First-principles data

formula & space group & system & theory & result \\
\hline
In$_3$Ga$_2$PAs$_4$ & #8 & neutral Ga on the As site (Ga$_\text{As}$) (site 4 of 4), calculated in a cell of 30 atoms & HSE06 & calculated maximum gap around the Fermi energy 0.521 eV; calculated energy gap between occupied and unoccupied states 0.000 eV \\
YSc2Pd3 & P4/mmm & (110) surface, 9.4 Å film & HSEsol & calculated electronic band gap 0.0 eV \\